Simulation summary

[r2SCAN+rVV10 shifted to the HSE06 gap] triclinic C26H28N6 [P-1]: refractive index at 589 nm (at 11° from c) = 1.61, refractive index at 589 nm (nearly perpendicular to the ac plane) = 1.80, refractive index at 589 nm (at 10° from a) = 1.83
[r2SCAN+rVV10 shifted to the HSE06 gap] 2H-CrSe2: refractive index at 589 nm (across c) = 3.97, refractive index at 589 nm (along c) = 3.92
[r2SCAN+U shifted to the HSE06 gap] orthorhombic Co2Mn3O8 [Pmn2_1]: refractive index at 589 nm (along a) = 2.82, refractive index at 589 nm (along b) = 2.89, refractive index at 589 nm (along c) = 2.63
[r2SCAN+rVV10 shifted to the HSE06 gap] triclinic LiSiH6I [P1]: refractive index at 589 nm (at 27° from c) = 1.64, refractive index at 589 nm (at 52° from a) = 1.66, refractive index at 589 nm (at 35° from b) = 1.68
[r2SCAN+U+rVV10 shifted to the HSE06 gap] orthorhombic FeBrCl [Cmc2_1]: refractive index at 589 nm (along a) = 2.07, refractive index at 589 nm (along b) = 2.03, refractive index at 589 nm (along c) = 1.96
[r2SCAN shifted to the HSE06 gap] orthorhombic Gd(TeO3)Br [Pnma]: refractive index at 589 nm (along a) = 1.90, refractive index at 589 nm (along b) = 1.98, refractive index at 589 nm (along c) = 2.02
[r2SCAN+rVV10 shifted to the HSE06 gap] K2CeCuCl8 [P-1]: refractive index at 589 nm (at 21° from a) = 1.79, refractive index at 589 nm (at 38° from b) = 1.92, refractive index at 589 nm (nearly perpendicular to the ab plane) = 2.01
[r2SCAN shifted to the HSE06 gap] monoclinic Bi2MgO4 [C2/m]: refractive index at 589 nm (nearly perpendicular to the bc plane) = 2.20, refractive index at 589 nm (at 6° from c) = 2.33, refractive index at 589 nm (along b) = 2.34
[r2SCAN shifted to the HSE06 gap] tetragonal Pb2ZnF6 [P4_2/ncm]: refractive index at 589 nm (across c) = 1.78, refractive index at 589 nm (along c) = 1.75
[r2SCAN shifted to the HSE06 gap] monoclinic Cu2TiS3 [Cc]: refractive index at 589 nm (at 17° from c) = 4.35, refractive index at 589 nm (along b) = 4.68, refractive index at 589 nm (at 36° from a) = 5.28
[r2SCAN shifted to the HSE06 gap] tetragonal Cu4TiTe4 [I-42m]: refractive index at 589 nm (across c) = 5.19, refractive index at 589 nm (along c) = 4.84
[r2SCAN shifted to the HSE06 gap] monoclinic CaAc2RhO6 [P2_1/c]: refractive index at 589 nm (at 18° from c) = 1.12, refractive index at 589 nm (along b) = 1.38, refractive index at 589 nm (at 17° from a) = 1.25
[r2SCAN shifted to the HSE06 gap] KBiF6 [P42/mcm]: refractive index at 589 nm (across c) = 1.49, refractive index at 589 nm (along c) = 1.48
[r2SCAN+rVV10 shifted to the HSE06 gap] triclinic C12H9Cl4NO [P-1]: refractive index at 589 nm (at 4° from a) = 1.77, refractive index at 589 nm (at 39° from c) = 1.83, refractive index at 589 nm (at 53° from b) = 1.97
[r2SCAN+U shifted to the HSE06 gap] BaWF6 [C2/m]: refractive index at 589 nm (at 35° from a) = 1.61, refractive index at 589 nm (along b) = 1.63, refractive index at 589 nm (at 46° from c) = 1.66
[r2SCAN shifted to the HSE06 gap] BiMg2VO6 [Cmcm]: refractive index at 589 nm (along a) = 2.06, refractive index at 589 nm (along b) = 2.01, refractive index at 589 nm (along c) = 2.08